Calculated properties

Crystal; Symmetry; System; Method; Result
ZrTi₂Se₅Te; #156; -; r2SCAN+rVV10; "ρ_calc 5.397 g/cm^3; mean nearest-neighbour distance 2.624 Å; a-axis lattice constant 3.676 Å; c 18.65 Å; average nearest-neighbor distance at the 6-coordinate Ti site 2.623 Å"
ordered InP₀.₂₅Sb₀.₇₅; #23; -; GGA-PBEsol; "ρ_calc 7.076 g/cm^3; mean nearest-neighbour distance 2.808 Å; a-axis lattice constant 3.169 Å; b-axis length 7.995 Å; c 15.85 Å; average nearest-neighbor distance at the 6-coordinate P site 2.864 Å"
magnesium copper nitride (Mg₃CuN); #221; -; r²SCAN; "ρ_calc 3.368 g/cm^3; mean nearest-neighbour distance 2.275 Å; a-axis lattice constant 4.202 Å; average nearest-neighbor distance at the 2-coordinate Mg site 2.101 Å"
Ti2VCN2; I4mm; at 8 GPa; r²SCAN; "ρ_calc 5.654 g/cm^3; mean nearest-neighbour distance 2.057 Å; average nearest-neighbor distance at the 6-coordinate V site 2.085 Å"